Within DFT-r2SCAN, Hg₂Mo₂O₇ in P1̄ is found to have a formation energy from the elements of -1.60 eV per atom. Within r2SCAN+rVV10, BiZnAlSe₄ in P4/nnc is found to have a B0 of 39 GPa. dicobalt boride in I4/mcm was studied in DFT-r2SCAN, where its shear modulus μ equals 134 GPa and its Young modulus equals 346 GPa. Within r2SCAN+rVV10, nitronium hexafluoroantimonate(111) surface in Cmmm is found to have a surface energy σ of 0.23 J/m^2. Mo₃Si₄O₈S₆ in P6̄2m was studied in r2SCAN+rVV10, where its volume per atom equals 15.9 Å³/atom. Within r2SCAN+rVV10, InSn₄Sb₇ in P3̄m1 is found to have a shear modulus μ of 25 GPa and a Young modulus of 63 GPa. bismuth selenide in Fddd (carriers: electrons) was studied in DFT-HSE06, where its HSE06 conduction-band effective mass in the light-mass direction equals 0.06 m₀, its effective mass m* of electrons along the axis of largest mass from the HSE06 hybrid functional equals 0.76 m₀, its assured electron density-of-states effective mass (HSE06) equals 0.42 m₀, its n-type Fermi surface complexity factor Nv*K* from HSE06 equals 4.3, its assured electron complexity factor (HSE06) equals 4.3 and its smallest HSE06-calculated vertical energy difference between the electron band and the next band near the CB edge equals 0.00 eV. Within r2SCAN+rVV10, BaHg₂ZnTe₄ in I4̄2m is found to have a calculated band gap of 0.00 eV.